1. rhombohedral mercury(II) hexafluorosilicate in R-3, #148: RPA@r2SCAN formation energy -2.67 eV/atom
2. hexagonal Al3Cu2Sc in P6/mmm, #191: RPA@r2SCAN formation energy -0.32 eV/atom
3. B19 TiPd in Pmma: r2SCAN+SOC density of states within about 0.2 eV of the Fermi level 1.045 states/eV per atom, mean Fermi velocity 3.215 10⁵ m/s
4. trigonal ZrTaC in P31m, #157, lattice fixed to that of TaNbC: GAM density of states within about 0.2 eV of the Fermi level 0.597 states/eV per atom
5. TeSe2 in C2/m, -1% uniaxial strain along [001]: r2SCAN+D3(BJ) longest distance from Se to its first shell of neighbours 2.395 Å, mean transverse strain 0.710 %
6. Mg2ZnO3 in I4/mmm, +1.2% uniaxial strain along [110]: DFT (r2SCAN) energy relative to the unstrained cell 0.876 meV/atom, uniaxial stress, positive in tension 2.549 GPa
7. cubic Pd3Zr in Pm-3m, #221: DFT (r2SCAN) density of states within about 0.2 eV of the Fermi level 0.411 states/eV per atom, mean Fermi velocity 2.601 10⁵ m/s
8. tetragonal CdPbSe2 in P-4m2, #115: DFT (r2SCAN) (remark: without LO-TO splitting) highest zone-center phonon frequency 175 cm-1
9. L12 Rh3Ta, uniaxially strained by +2.4% along [001], zero transverse strain: hybrid DFT (HSE06) density of states within about 0.2 eV of the Fermi level 0.347 states/eV per atom, mean Fermi velocity 6.796 10⁵ m/s, energy relative to the unstrained cell 11.68 meV/atom, uniaxial stress, positive in tension 10.64 GPa
10. trigonal AlIn2La3 in P-3m1, #164: DFT (r2SCAN) formation energy -0.55 eV/atom
11. hexagonal CuAuCa2P2 in P-6m2, #187: DFT (LDA) formation energy -0.92 eV/atom
12. orthorhombic Au2Y3 in Cmmm, #65, lattice fixed to that of Y3Cu2: hybrid DFT (HSE06) computed band gap 0.00 eV